Calculated properties

Task: estimate the GGA-PBEsol result for BeZn3Te4 (P-43m).
Answer: highest zone-centre vibration of the computed cell 431.6 cm⁻¹ and energy of mixing from ZnTe and BeTe in the F-43m structure 11.31 meV/atom

Q: What does r²SCAN give for orthorhombic Al₂Na₂Po₃Te (Fmm2)?
A: The highest zone-centre vibration of the computed cell is 318.2 cm⁻¹ and the energy of mixing from NaAlPo2 and NaAlTe2 in the I4/mcm structure is 2.250 meV/atom.

Q: What does GGA-PBEsol give for orthorhombic ordered Mg₀.₅Cd₀.₅Se₀.₅S₀.₅ (Pmm2)?
A: The highest zone-centre vibration of the computed cell is 268.6 cm⁻¹ and the energy of mixing from MgCdS2 and MgCdSe2 in the Pmmn structure is 18.38 meV/atom.

Task: estimate the vdW-DF3-opt1 result for cubic Cu₄SeO (P4̄3m).
Answer: highest zone-centre vibration of the computed cell 608.0 cm⁻¹

Q: What does GGA-PBEsol give for monoclinic AlGaTe₂Se (Cc)?
A: The highest zone-centre vibration of the computed cell is 383.4 cm⁻¹ and the energy of mixing from GaAlSe3 and GaAlTe3 in the Cc structure is 3.413 meV/atom.

Task: estimate the GGA-PBEsol result for triclinic HgPb₂S₂Se (P1).
Answer: highest zone-centre vibration of the computed cell 252.5 cm⁻¹

Q: What does HSE give for triclinic ordered ScAl₀.₇₅In₀.₂₅O₃ (P1̄)?
A: The highest zone-centre vibration of the computed cell is 732.8 cm⁻¹.

Q: What does GGA-PBEsol give for monoclinic B₂AsP (Cm)?
A: The highest zone-centre vibration of the computed cell is 768.0 cm⁻¹ and the energy of mixing from BP and BAs in the P63mc structure is 14.42 meV/atom.

Q: What does r2SCAN+D3(BJ) give for Sb (C2/m)?
A: The highest zone-centre vibration of the computed cell is 151.5 cm⁻¹.

Task: estimate the HSE result for triclinic ordered YAl₀.₇₅Ga₀.₂₅O₃ (P1̄).
Answer: highest zone-centre vibration of the computed cell 727.1 cm⁻¹ and energy of mixing from YGaO3 and YAlO3 in the Pnma structure 4.461 meV/atom

Task: estimate the r²SCAN result for Cu3AlGa2S6 (C2/m).
Answer: highest zone-centre vibration of the computed cell 441.8 cm⁻¹ and energy of mixing from CuGaS2 and CuAlS2 in the R-3m structure 1.230 meV/atom

Task: estimate the GGA-PBEsol result for InAs (Cmc21).
Answer: highest zone-centre vibration of the computed cell 212.3 cm⁻¹